Simulation summary

InAlPAs (Pm) | PET-OMat-S (machine-learned potential) | B0: 63 GPa
rock-salt HfC, tungsten on the hafnium site, 1 of 16 replaced | r²SCAN | lattice constant a: 4.612 Å | doped-site bond distance d_avg, averaged over the 6 nearest neighbours: 2.241 Å | volumetric strain based on volume per atom: -1.432 %
NiCoHfSi2 (I-4m2) | PBE | near-Fermi-level density of states (DOS, window half-width ≈ 0.2 eV): 0.586 states/eV per atom | spin polarization ratio near the Fermi energy: 3.24 % | modulus of rigidity (Hill average): 88.67 GPa | VRH-averaged elastic modulus E: 228.0 GPa | elastic stiffness coefficient c11: 263.9 GPa | elastic stiffness coefficient c12: 109.2 GPa
wurtzite CdS (P63mc) | r²SCAN | formation enthalpy: -0.80 eV atom⁻¹; vs lab value: formation enthalpy = -162 kJ/mol (α (hexagonal), 298 K)